Calculated properties

PBEsol run on LiPdGa2 in Fm-3m finished: near-Fermi-level density of states (DOS, window half-width ≈ 0.2 eV) = 0.225 states/eV per atom, mean carrier speed at the Fermi energy = 10.66 10⁵ m/s
WC run on TiPt3Si4 in Pm finished: near-Fermi-level density of states (DOS, window half-width ≈ 0.2 eV) = 0.559 states/eV per atom
LDA run on ScV2N2I in P-6m2 finished: near-Fermi-level density of states (DOS, window half-width ≈ 0.2 eV) = 0.713 states/eV per atom
revPBE run on FeNiBP in Pm, at 6 GPa finished: near-Fermi-level density of states (DOS, window half-width ≈ 0.2 eV) = 0.539 states/eV per atom
PBEsol run on fluorite-type CoSi2 in Fm-3m finished: near-Fermi-level density of states (DOS, window half-width ≈ 0.2 eV) = 0.341 states/eV per atom, mean carrier speed at the Fermi energy = 7.549 10⁵ m/s, isotropic shear modulus μ (Hill approximation) = 71.70 GPa, Young's modulus E in the Hill approximation = 191.6 GPa, C11 = 260.6 GPa, C12 = 161.9 GPa [measured: Young's modulus = 160 GPa, C11 = 225 GPa (single crystal, 298 K, ultrasonic), C12 = 138 GPa (single crystal, 298 K, ultrasonic)]
PBE run on CoFe in P-6m2, +6.75% shear strain between [0001] and [11-20] (remark: not the ground state) finished: near-Fermi-level density of states (DOS, window half-width ≈ 0.2 eV) = 1.508 states/eV per atom, spin polarisation in the vicinity of the Fermi level = -71.94 %, highest spin moment of any atom = 2.454 μ_B, elastic strain energy = 2.094 meV atom⁻¹, τ_shear = 0.318 GPa [measured: unstrained Fe0.5Co0.5 (B2, Pm-3m): ordered moment = 3 μB (for Fe, ordered alloy, approximate value, polarised neutron diffraction)]
LDA run on GaAlNAs in Pmc21 finished: near-Fermi-level density of states (DOS, window half-width ≈ 0.2 eV) = 0.020 states/eV per atom
revPBE run on CaF2-type NiSi2 finished: near-Fermi-level density of states (DOS, window half-width ≈ 0.2 eV) = 0.307 states/eV per atom, mean carrier speed at the Fermi energy = 6.842 10⁵ m/s
rev-vdW-DF2 run on SnZrWSe6 in P3m1, at 6 GPa finished: near-Fermi-level density of states (DOS, window half-width ≈ 0.2 eV) = 0.250 states/eV per atom
r2SCAN run on LaAg in Pm-3m finished: near-Fermi-level density of states (DOS, window half-width ≈ 0.2 eV) = 0.851 states/eV per atom, mean carrier speed at the Fermi energy = 5.297 10⁵ m/s
LAK run on delta-TaN finished: near-Fermi-level density of states (DOS, window half-width ≈ 0.2 eV) = 0.410 states/eV per atom, isotropic shear modulus μ (Hill approximation) = 104.8 GPa, Young's modulus E in the Hill approximation = 284.5 GPa, C11 = 708.5 GPa, C12 = 144.3 GPa, C44 = 46.00 GPa [measured: TaN (ε, P-62m): Young's modulus = 575.65 GPa (293 K)]
rev-vdW-DF2 run on MoReSTe3 in P3m1, at 2 GPa finished: near-Fermi-level density of states (DOS, window half-width ≈ 0.2 eV) = 0.566 states/eV per atom
revPBE run on Cu2InAl3 in Fmm2 finished: near-Fermi-level density of states (DOS, window half-width ≈ 0.2 eV) = 0.349 states/eV per atom
MS2 run on Fe3CoPt2 in P3m1 finished: near-Fermi-level density of states (DOS, window half-width ≈ 0.2 eV) = 0.869 states/eV per atom, spin polarisation in the vicinity of the Fermi level = -59.10 %, highest spin moment of any atom = 2.914 μ_B
PBE+D2 run on alpha-SnO in P4/nmm, -0.8% biaxial strain in the (001) plane finished: near-Fermi-level density of states (DOS, window half-width ≈ 0.2 eV) = 0.048 states/eV per atom
PBEsol run on LiZr2S4 in C2/m, -3.6% biaxial strain in the (100) plane finished: near-Fermi-level density of states (DOS, window half-width ≈ 0.2 eV) = 0.268 states/eV per atom, elastic strain energy = 28.52 meV atom⁻¹, mean in-plane stress σ_∥ (positive = tensile) = -6.877 GPa